DFT results

compound; system; functional; remark; result
melt-quenched amorphous InGaZnO4 (quench rate 3 K/ps); "O atom (bonded to 1 In, 1 Ga and 1 Zn; to 2 In, 1 Ga and 1 Zn without the defect; 2.92 Å from the defect) at an O vacancy (charge +2; the missing O was bonded to 1 In, 1 Ga and 1 Zn; nearest metals Zn at 2.3 Å, Zn at 2.8 Å, Ga at 3.0 Å, Ga at 3.0 Å and In at 3.2 Å)"; LAK on r2SCAN geometries; "such values missed their lab check; a learned potential made the glass"; ¹⁷O quadrupole coupling constant (C_Q) 5.20 MHz
In-Ga-O in the amorphous phase (In:Ga at. ratio 1:2); "O atom (neighbours Ga at 1.89 Å (which has 4 O), Ga at 2.02 Å (5 O), In at 2.14 Å (5 O), In at 2.57 Å (5 O), In at 2.60 Å (6 O); 2.68 Å from the defect) at an O vacancy holding one H (charge -1; as H on metal; the missing O was bonded to 4 In; nearest metals In at 2.0 Å, In at 2.1 Å, In at 2.2 Å, In at 2.8 Å and Ga at 3.3 Å)"; HSE06 on r2SCAN geometries; "such values missed their lab check; a learned potential made the glass; metals trap two of the electrons, and in HSE06 such forms are almost never as stable as charge +1"; "¹⁷O quadrupole coupling constant (C_Q) 2.78 MHz; EFG tensor asymmetry 0.37"
In-Ga-O in the amorphous phase (In:Ga at. ratio 1:1); "O atom (bonded to 1 In and 3 Ga; 3.73 Å from the defect) at interstitial H (charge -1; as a hydroxyl; nearest metals Ga at 2.4 Å, Ga at 2.5 Å, Ga at 2.5 Å, Ga at 2.8 Å and In at 2.9 Å)"; LAK on r2SCAN geometries; "such values missed their lab check; a learned potential made the glass; it may ionize in a larger cell; metals trap two of the electrons, and in HSE06 such forms are almost never as stable as charge +1; includes a lasting rearrangement of the glass; the sign means little, as η is near 1"; ¹⁷O quadrupole coupling constant (C_Q) 2.61 MHz
amorphous mixed oxide of indium, gallium and zinc in the atomic proportions 1:3:2; "O atom (bonded to 2 Ga and 1 Zn; 2.84 Å from the defect) at an O vacancy holding two H (charge 0; as two H on metals; the missing O was bonded to 2 Ga and 1 Zn; nearest metals Ga at 1.9 Å, Ga at 2.0 Å, Zn at 2.2 Å, Ga at 3.1 Å and Ga at 3.2 Å)"; LAK on r2SCAN geometries; "such values missed their lab check; a learned potential made the glass"; ¹⁷O quadrupole coupling constant (C_Q) 4.00 MHz
Ga2O3 with an amorphous structure; "O atom (bonded to 3 Ga; 3.52 Å from the defect) (the lower in coupling of 2 such) at an O vacancy (charge +2; the missing O was bonded to 3 Ga; nearest metals Ga at 1.9 Å, Ga at 2.0 Å, Ga at 2.1 Å, Ga at 2.7 Å and Ga at 2.9 Å)"; HSE06 on r2SCAN geometries; "such values missed their lab check; a learned potential made the glass"; ¹⁷O quadrupole coupling constant (C_Q) 4.47 MHz
amorphous In-Ga-Zn oxide (In:Ga:Zn = 1:1:4); "O atom (bonded to 2 In, 1 Ga and 1 Zn; 2.72 Å from the defect) at interstitial H (charge -1; as H on metal; nearest metals Ga at 1.6 Å, Zn at 2.6 Å, Zn at 2.9 Å, Zn at 3.0 Å and Zn at 3.0 Å)"; LAK on r2SCAN geometries; "such values missed their lab check; a learned potential made the glass; usually not the lowest form at this charge"; ¹⁷O quadrupole coupling constant (C_Q) -1.59 MHz
amorphous In-Ga-Zn oxide (In:Ga:Zn = 1:3:6); "O atom (bonded to 3 Ga; 2.35 Å from the defect) at interstitial H (charge -1; as H on metal; nearest metals Ga at 1.7 Å, Zn at 1.8 Å, Ga at 2.2 Å, Ga at 2.6 Å and In at 3.5 Å)"; r2SCAN meta-GGA; "such values missed their lab check; a learned potential made the glass; usually not the lowest form at this charge"; "¹⁷O quadrupole coupling constant (C_Q) 4.66 MHz; EFG tensor asymmetry 0.54"
In2O3 with an amorphous structure; "O atom (bonded to 4 In; 3.93 Å from the defect) at interstitial H (charge +1; as a hydroxyl; nearest metals In at 2.5 Å, In at 2.5 Å, In at 2.7 Å, In at 2.8 Å and In at 2.9 Å)"; r2SCAN meta-GGA; "such values missed their lab check; a learned potential made the glass"; "¹⁷O quadrupole coupling constant (C_Q) 1.75 MHz; EFG tensor asymmetry 0.59"